GdZnTl (space group P63/mmc) by r2SCAN -> worst-axis ρ0λ 23.3 ×10⁻¹⁶ Ω m², transport spin polarisation -25 %
Ce2PtGa (space group Amm2) by r2SCAN -> 5d-projected local density of states at the Fermi level per eV per cerium atom 0.70, 4f-projected local density of states at the Fermi level per eV per cerium atom 0.99, 5d-projected local density of states at the Fermi level per eV per platinum atom 0.16, 4s-projected local density of states at the Fermi level per eV per gallium atom 0.018, 4p-projected local density of states at the Fermi level per eV per gallium atom 0.72
intermetallic YScGa4 (space group Immm) by r2SCAN -> interband ε2 at 3 eV 15, interband ε2 at 5 eV 9.7
FePd6Bi (space group P4/mmm) by r2SCAN -> size of the spin moment per iron atom with spin-orbit interaction included 3.65 Bohr magnetons
Ra2CaOsO6 (radium calcium osmium oxide) (space group Fm-3m) by r2SCAN -> shortest Os–O distance 1.93 Å, shortest Ca–O distance 2.30 Å, shortest Ra–O distance 3.00 Å
intermetallic SrPtAu2In (space group Imm2) by r2SCAN -> magnitude of the In quadrupole coupling constant 79.3 MHz, highest ν_NQR(In) 13.2 MHz
intermetallic Nb8Ir (space group I4/mmm) by r2SCAN -> plasma frequency 5.60 eV, RMS Fermi velocity 5.03 ×10⁵ m/s, ρλ 8.76 ×10⁻¹⁶ Ω m², ħω_p,min 4.91 eV, largest intraband plasma frequency 6.77 eV, product of resistivity and electron mean free path along the most favourable axis 6.24 ×10⁻¹⁶ Ω m²
Pd15Sn4Sb (palladium tin antimonide) (space group P4/mmm) by r2SCAN -> volume-normalized absorption cross section of a small nanosphere in water (400–700 nm) 13 μm²/μm³, volume-normalized absorption cross section of a small nanosphere in water (700–1350 nm) 2.6 μm²/μm³